DFT results

According to r2SCAN, the (110) Ni₆Tm₃Si₂ surface [Im3̄m] has an O adsorption energy (r2SCAN) of -3.89 eV, a C adsorption energy (r2SCAN) of 1.19 eV and a carbon adsorption energy minus oxygen adsorption energy with the r2SCAN meta-GGA functional of 5.07 eV.
At the RPBE level, the (110) Fe₃Ge surface [Fm3̄m] shows an Ead of O using RPBE of -0.55 eV, an Ead of C using RPBE of 1.36 eV and a RPBE adsorption energy difference E_ads(C) − E_ads(O) of 1.91 eV.
According to QSGW, ZnCd₃Te₄ [I4̄2m] has a computed bandgap energy of 2.23 eV.
At the r2SCAN level, Ni₂Zr₂Hf₃ [C2/m] shows a mean atomic volume of 19.2 Å3/atom.
Measurements on Zr (α (hcp), P63/mmc) find a mean surface energy of 1.9 J/m². According to r²SCAN+rVV10, the (112̄3) alpha-Zr surface has a surface energy γ of 2.13 J/m2.
At the r2SCAN level, IrKS₂ [R3̄m] shows a formation energy per atom of -0.88 eV atom⁻¹.
At the r²SCAN+rVV10 level, Ta₂Ba₃S₇ [I4/mmm] shows a formation energy per atom of -1.86 eV atom⁻¹.
According to r²SCAN+U, layered LiCrO2 [R-3m] has a formation energy per atom of -2.41 eV atom⁻¹.
At the PBEsol level, the (101̄2) Hf₂GeN surface [P6₃/mmc] shows a surface energy γ of 1.95 J/m2.
At the HSE06 level, ZrHf₃O₈ [P1] shows a computed smallest direct gap of 6.05 eV.
At the r2SCAN level, the (100) Ni₆Sc₂Ge surface [C2/m] (NM calculation) shows an electron work function of 3.96 eV.
At the HSE06 level, TaTi₁₅Cu₈O₄₀ [P1] (remark: the magnetic order is undecided) shows a net magnetization of 0.08 μB per atom.
At the r2SCAN level, the (001) surface of orthorhombic Sr2Si [Pnma] shows an E_vac − E_VBM of 2.47 eV.
According to r2SCAN, the (110) surface of Cs2KAuGe4 [Pmmn] has an E_vac − E_VBM of 1.70 eV.
At the r2SCAN level, the (112̄1) Ce₅Ge₃C surface [P6₃/mcm] shows a surface energy γ of 0.98 J/m2.
According to PBEsol, HfZrC2 [P4/mmm] has a shear modulus of 180 GPa and an E-modulus of 434 GPa.
According to r2SCAN, Ir₂Ti₆CuSr₇O₂₄ [Cm] has a shear modulus of 89 GPa and an E-modulus of 226 GPa.
At the r²SCAN+rVV10 level, HfNa₂Te₃ [C2/m] shows an E_form of the lowest-energy stoichiometric antisite pair of 0.83 eV.
At the r2SCAN level, Pt₃Er₅ [P6₃/mcm] shows a formation energy per atom of -1.14 eV atom⁻¹.
At the r²SCAN+rVV10 level, the (061) Zr₂HfN surface [Cmc2₁] shows a surface energy γ of 2.17 J/m2.
According to r²SCAN+rVV10, OsBa₃N₃ [P6₃/m] has an average electron effective mass of 1.58 m₀.
According to r2SCAN, Ca₄Sb₂O₉ [P3̄c1] has a net magnetization of 0.00 μB per atom.
At the the study of doping limits (r²SCAN, against HSE06's band edges) level, SnBa₃O₄ [Pmn2₁] shows a p-type pinning level E_pin − E_VBM of 0.82 eV.
At the r2SCAN level, the (110) wurtz-stannite CdCu₂SiS₄ surface shows a r2SCAN molecular adsorption energy of H₂ of -0.06 eV.
According to r2SCAN, TaB [Cmcm] has a net magnetization of 0.00 μB per atom.
According to G0W0 with spin-orbit coupling, ZnAg₂SiTe₄ [I4̄] has a computed bandgap energy of 1.51 eV.
At the r²SCAN+rVV10, for its lowest face level, SnZrTe [P4/nmm] shows a surface energy γ of 0.56 J/m2 and a work function Φ of 4.74 eV.
At the r2SCAN level, Ti7In3 [C2/m] shows a mean atomic volume of 18.5 Å3/atom.
At the r2SCAN level, GaRhSc₂ [P4/mmm] shows a mean atomic volume of 17.7 Å3/atom.
According to r2SCAN, the (010) surface of SrAg6O4 [Pnna] has a surface energy γ of 0.92 J/m2.
According to r2SCAN, Sr₂BaO₃ [P3̄m1] has a theoretical density of 5.40 g/cc, an energy above the lowest-energy combination of other phases of 20 meV/atom and a cohesive energy per atom of 5.23 eV atom⁻¹.
According to r²SCAN+rVV10, ZnNd₄Te₃ [Cmmm] (remark: 4f moments left out) has a net magnetization of 0.00 μB per atom.